Computed values

According to DD-r2SCANH with spin-orbit coupling, monoclinic WVCsO6 (Cc, monoclinic) has a calculated band gap of 4.47 eV.

At the r2SCAN+U level, cubic WCu3O6 (Pa-3, cubic) (temperature: 300) shows a share of the heat-carrying phonons' scattering that is by four-phonon collisions at 300 K by the Boltzmann equation in r2SCAN+U of 25.0 % and a free path beyond which half of the heat is carried at 300 K by the Boltzmann equation in r2SCAN+U of 50.9 nm.

At the r2SCAN meta-GGA level, a (01-11)-oriented surface of trigonal AlCoCu2O4 (P-3m1, trigonal) (NSP calculation) shows a surface energy of 1.60 J/m².

At the r2SCAN meta-GGA level, a (101)-oriented surface of orthorhombic Bi3Ir2CoHf3 (Imm2, orthorhombic) (NSP calculation) (remark: may be polar) shows a surface energy of 1.62 J/m².

According to phonons alone in r2SCAN, at 300 K, rock-salt scandium monoselenide has a mean free path of electrons at 300 K in r2SCAN of 1.8 nm.

According to r2SCAN, with independent particles, hexagonal RuCo3 (P-6m2, hexagonal) has a film's extinction coefficient k at 193 nm of 2.02, a film's refractive index n at 193 nm of 1.16 and a thickness for an optical density of 3 at 193 nm of 55 nm.

According to r2SCAN meta-GGA, tetragonal Sn2Ge (I41/amd, tetragonal) has a net moment of 0.00 μB per atom.

At the r2SCAN, of the electrons alone, at long wavelengths level, orthorhombic InGeSiP (Pmn21, orthorhombic) shows a birefringence of 0.103 and a refractive index of 3.437.